LDA gives Al4GeO8 (C2/m, #12) (remark: doubtful: it includes the strain energy of another functional's geometry) a formation enthalpy of -3.07 eV per atom.
HSE gives Ba4CaTe5 (I4/mmm, #139) a formation enthalpy of -1.97 eV per atom.
GGA-PBEsol gives MgCu2SiSe3Te (Cm, #8) a formation enthalpy of -0.44 eV per atom.
PET-MAD-S 1.6 (machine-learned potential) predicts that Ta2WRu3 (Amm2, #38) has a formation enthalpy of -0.05 eV per atom.
SevenNet-0 (machine-learned potential) gives Th2NBiO (P3m1) a formation enthalpy of -2.10 eV per atom.
GGA-PBEsol predicts that CoIn2Cu (P4/mmm, #123) (remark: not the ground state) has a formation enthalpy of 0.10 eV per atom.
SevenNet-0 (machine-learned potential) gives Ge3Si2C (P3m1) a formation enthalpy of 0.29 eV per atom.
SevenNet-l3i5 (machine-learned potential) predicts that Ta3NbNi4Ga4 (P-43m, #215) has a formation enthalpy of -0.28 eV per atom.
r²SCAN predicts that YInP2O8 (I-4m2, #119) has a formation enthalpy of -2.80 eV per atom.
r²SCAN predicts that LaPt4Zn (Cmmm, #65) has a formation enthalpy of -0.91 eV per atom.
r²SCAN+D3(BJ)-ATM gives Zr2Ta5NbO12 (P1) (remark: doubtful: it includes the strain energy of another functional's geometry) a formation enthalpy of -2.87 eV per atom.
r²SCAN+D3(BJ) gives Rb2SrCdCl6 (Fm-3m, #225) a formation enthalpy of -2.21 eV per atom.
r²SCAN+rVV10 gives La4Cr4SeS (C2/m, #12) (remark: not the ground state; doubtful) a formation enthalpy of -0.39 eV per atom.
LAK gives TiSi2C3 (Pmm2, #25) (remark: doubtful: it includes the strain energy of another functional's geometry) a formation enthalpy of -0.17 eV per atom.
r²SCAN predicts that ZrIr5P (P4/mmm) has a formation enthalpy of -0.66 eV per atom.
RPA@r²SCAN predicts that WRu2Ni (I4/mmm, #139) has a formation enthalpy of 0.06 eV per atom.